Sr2TaN3 (space group Cmc21) by DFT-r2SCAN → B/G 2.74, speed of sound (longitudinal) 4.79 km s⁻¹, shear-wave speed c_s 2.37 km s⁻¹, mean sound speed 2.66 km s⁻¹, Debye temperature T_D 298 K, κ_min 0.75 W/(m·K)